DFT results

1. largely disordered BeNb/a-HfO<sub>2</sub> gate stack, with 4.5 O/nm² at the interface: DFT-r2SCAN (remark: a learned potential made the glass; this method failed its lab check) effective work function (EWF) 3.834 eV